First-principles data

We ran r2SCAN+rVV10 on the reaction [C5H7O2]* + HfI4 → I* + [C5H7O2]HfI3 at a full inhibitor layer of acetylacetone (enol) (bound by Hacac + NH2* → C5H7O2* + NH3; 3.4 per nm²) on amorphous Si3N4 with 4.3 NH2 and 4.3 NH per nm² (1.16 nm² cell) (remark: one patch of a glass that a learned potential made; the slab has a lower form) and found that its reacting Hf-O distance at the transition state is 2.20 Å, its reacting I-Si distance at the transition state is 3.92 Å, its reacting Hf-I distance at the transition state is 2.88 Å and its reacting O-Si distance at the transition state is 2.81 Å.